Q: What does r2SCAN meta-GGA give for a-Ge0.3Si0.28Se0.42 (remark: a learned potential made the glass)?
A: The static dielectric constant is 12.6.

Q: What does r2SCAN meta-GGA give for amorphous 40.6ZnO–29.2SnO₂–26HfO₂–4.2In₂O₃ (mol%) (remark: a learned potential made the glass)?
A: The static dielectric constant is 15.0.

Q: What does r2SCAN meta-GGA give for a-Zr0.56La0.44O1.78 (remark: a learned potential made the glass)?
A: The static dielectric constant is 24.8.

Task: estimate the r2SCAN meta-GGA result for a-Al0.74B0.26O1.5 (remark: a learned potential made the glass).
Answer: static dielectric constant 7.07

Q: What does r2SCAN meta-GGA give for amorphous silicon calcium oxynitride (Ca/(Si+Ca) = 0.16, N/(N+O) = 0.18) (remark: a learned potential made the glass)?
A: The static dielectric constant is 5.85.

Task: estimate the r2SCAN meta-GGA result for a-Sn0.64Zn0.31In0.05Ox (remark: a learned potential made the glass).
Answer: static dielectric constant 14.3

Q: What does r2SCAN meta-GGA give for a-Si–C–N (54 at.% Si, 15 at.% C and 31 at.% N, density 2.881 g/cm³) (remark: a learned potential made the glass)?
A: The static dielectric constant is 12.5.

Q: What does r2SCAN meta-GGA give for amorphous Zr43Al37Hf20 oxide (remark: a learned potential made the glass)?
A: The static dielectric constant is 16.7.

Q: What does r2SCAN meta-GGA give for a-Sn0.72Si0.28O2 (remark: a learned potential made the glass)?
A: The static dielectric constant is 10.3.

Task: estimate the r2SCAN meta-GGA result for a-La0.75Zr0.19Al0.06O1.59 (remark: a learned potential made the glass).
Answer: static dielectric constant 27.7

Task: estimate the r2SCAN meta-GGA result for a-Zr0.33Hf0.27Y0.21Ti0.19O1.89 (remark: a learned potential made the glass).
Answer: static dielectric constant 21.1

Q: What does r2SCAN meta-GGA give for amorphous Ta61Ti26La13 oxide (remark: a learned potential made the glass)?
A: The static dielectric constant is 21.5.

Task: estimate the r2SCAN meta-GGA result for amorphous Sn53Ga39W8 oxide (remark: a learned potential made the glass).
Answer: static dielectric constant 13.7

Q: What does r2SCAN meta-GGA give for a-Ga0.5In0.27Sn0.23Ox (remark: a learned potential made the glass)?
A: The static dielectric constant is 13.8.

Q: What does r2SCAN meta-GGA give for a-Si0.53Ca0.47O1.53 (remark: a learned potential made the glass)?
A: The static dielectric constant is 8.79.

Task: estimate the r2SCAN meta-GGA result for a-Ge0.22Te0.55Se0.23 (remark: a learned potential made the glass).
Answer: static dielectric constant 19.0

Task: estimate the r2SCAN meta-GGA result for amorphous Hf72Nb28 oxide (remark: a learned potential made the glass).
Answer: static dielectric constant 20.2

Q: What does r2SCAN meta-GGA give for a-Al0.48Zr0.3Hf0.22O1.76 (remark: a learned potential made the glass)?
A: The static dielectric constant is 15.9.

Task: estimate the r2SCAN meta-GGA result for a-Si0.77Al0.23O1.89 (remark: a learned potential made the glass).
Answer: static dielectric constant 4.55

Task: estimate the r2SCAN meta-GGA result for amorphous Si89B11 oxynitride with 45% N (remark: a learned potential made the glass).
Answer: static dielectric constant 5.95

Task: estimate the r2SCAN meta-GGA result for a-Sn0.49Si0.3Zn0.15In0.06O1.82 (remark: a learned potential made the glass).
Answer: static dielectric constant 11.2

Q: What does r2SCAN meta-GGA give for a-Y0.54Si0.27Ti0.12Hf0.07O1.73 (remark: a learned potential made the glass)?
A: The static dielectric constant is 14.0.

Task: estimate the r2SCAN meta-GGA result for amorphous Si54Ba39Mg7 oxide (remark: a learned potential made the glass).
Answer: static dielectric constant 10.1

Task: estimate the r2SCAN meta-GGA result for a-Ti0.54Ta0.46O2.23 (remark: a learned potential made the glass).
Answer: static dielectric constant 23.5

Q: What does r2SCAN meta-GGA give for amorphous Si58Mg42 oxide (remark: a learned potential made the glass)?
A: The static dielectric constant is 6.23.

Task: estimate the r2SCAN meta-GGA result for amorphous Al71Ba19Hf10 oxide (remark: a learned potential made the glass).
Answer: static dielectric constant 10.3

Task: estimate the r2SCAN meta-GGA result for amorphous La52Ti31Hf17 oxide (remark: a learned potential made the glass).
Answer: static dielectric constant 23.9

Task: estimate the r2SCAN meta-GGA result for a-Ta0.76Si0.24O2.38 (remark: a learned potential made the glass).
Answer: static dielectric constant 12.9

Task: estimate the r2SCAN meta-GGA result for a-Nb0.5Ta0.34Zr0.16O2.42 (remark: a learned potential made the glass).
Answer: static dielectric constant 23.3

Task: estimate the r2SCAN meta-GGA result for amorphous H43Si41N9B7 at 1.956 g/cm³ (remark: a learned potential made the glass).
Answer: static dielectric constant 9.29

Task: estimate the r2SCAN meta-GGA result for amorphous Zr60Al40 oxide (remark: a learned potential made the glass).
Answer: static dielectric constant 18.9

Task: estimate the r2SCAN meta-GGA result for a-Ge0.29Te0.31S0.4 (remark: a learned potential made the glass).
Answer: static dielectric constant 10.9